Simulation summary

When the reaction CH2CHCHCH2O* → CH2CHCHCH2* + O* on Ru(10-15) is calculated with harmonic transition-state theory on optB88-vdW//rev-vdW-DF2 (remark: the same calculation in rev-vdW-DF2 missed its lab check on barriers), the log10 of the forward rate coefficient in s⁻¹ at 200 °C is 5.4, the log10 of the forward rate coefficient in s⁻¹ at 300 °C is 6.8, the log10 of the forward rate coefficient in s⁻¹ at 400 °C is 7.9 and the log10 of the backward rate constant in site⁻¹ s⁻¹ at 300 °C and unit coverages is -4.1.
When the MoF6 + B → MoF5 + BF reaction with all species adsorbed on Mo(110) is calculated with harmonic transition-state theory on optB88-vdW//rev-vdW-DF2 (remark: the same calculation in rev-vdW-DF2 missed its lab check on barriers; an adsorbed state has a lower form, perhaps behind a barrier; further bonds break past the saddle), the log10 of the forward rate constant in s⁻¹ at 200 °C, per site at unit coverages is 4.1, the log10 of the forward rate constant in s⁻¹ at 300 °C, per site at unit coverages is 5.7 and the log10 of the forward rate constant in s⁻¹ at 400 °C, per site at unit coverages is 6.9.